crystal  space group  method  remark  result
monoclinic BaSr5SO3Te2  Cm, monoclinic  GAM  -  hole mass (harmonic mean over directions) 0.459 m_e
monoclinic Zr2TiS3H3Cl3  Cm, monoclinic  rVV10  -  hole mass (harmonic mean over directions) 1.034 m_e; shear modulus (Hill average) 25.39 GPa; Young's modulus (Hill average) 64.57 GPa; Poisson's ratio (Hill average) 0.271
rhombohedral SrAl2TiO6  R-3, rhombohedral  DFT (PBEsol)  doubtful  hole mass (harmonic mean over directions) 1.003 m_e
orthorhombic Al2Ga4PAs5  Pmm2, orthorhombic  DFT (PBEsol)  -  hole mass (harmonic mean over directions) 0.172 m_e; shear modulus (Hill average) 43.21 GPa; Young's modulus (Hill average) 108.2 GPa; highest zone-centre vibration of the computed cell 409.5 cm⁻¹; Poisson's ratio (Hill average) 0.253; Vickers hardness (empirical estimate) 6.525 GPa
cubic NaLiAgP  F-43m, cubic  DFT (r2SCAN)  -  hole mass (harmonic mean over directions) 0.128 m_e
tetragonal Na4Be4As3P  I4mm, tetragonal  AM05  -  hole mass (harmonic mean over directions) 0.294 m_e
B4PAsSb2  R3m  DFT-LDA  -  hole mass (harmonic mean over directions) 0.241 m_e
Mg3Zn2Se5  C2/m  DFT (PBEsol)  -  hole mass (harmonic mean over directions) 0.401 m_e; shear modulus (Hill average) 43.16 GPa; Young's modulus (Hill average) 107.5 GPa; Poisson's ratio (Hill average) 0.246; longitudinal speed of sound in a polycrystal 5.011 km/s
hexagonal Cs2Be2PAs  P-6m2, hexagonal  mTASK  -  hole mass (harmonic mean over directions) 0.367 m_e
Zn2ZrO4  Pbam  MS1  -  hole mass (harmonic mean over directions) 1.558 m_e
tetragonal CaCdZn2Te4  P-4m2, tetragonal  mTASK  -  hole mass (harmonic mean over directions) 0.744 m_e
Zn6S5O  Pm  DFT (r2SCAN)  -  hole mass (harmonic mean over directions) 0.491 m_e; highest zone-centre vibration of the computed cell 456.2 cm⁻¹; energy of mixing from ZnO and ZnS in the R3m structure 62.37 meV/atom
cubic Ba4Po3Te  Pm-3m, cubic  optPBE-vdW  -  hole mass (harmonic mean over directions) 0.340 m_e; shear modulus (Hill average) 15.82 GPa; Young's modulus (Hill average) 39.81 GPa; highest zone-centre vibration of the computed cell 90.65 cm⁻¹; energy of mixing from BaPo and BaTe in the Fm-3m structure 2.597 meV/atom; Poisson's ratio (Hill average) 0.258
tetragonal Ag3CuCl4  I-42m, tetragonal  DFT (r2SCAN)  -  hole mass (harmonic mean over directions) 1.637 m_e
tetragonal CsKSe  P4/nmm, tetragonal  DFT (r2SCAN)  -  hole mass (harmonic mean over directions) 1.740 m_e
orthorhombic Sc4Se3O4  Amm2, orthorhombic  DFT (r2SCAN)  -  hole mass (harmonic mean over directions) 0.084 m_e